formula	system	theory	result
gaseous SnS2⁻	doublet, anion of: tin disulfide	ωB97X-D3(BJ)	central atom–ligand distance d(Sn–S) 2.271 Å; angle subtended at Sn by two S atoms 131 °
gaseous Sn(SH)4	name: tetrakis(sulfanyl)tin	ωB97X-D3(BJ)	central atom–ligand distance d(Sn–S) 2.369 Å; smallest S–Sn–S valence angle 103 °; maximum S-Sn-S angle 113 °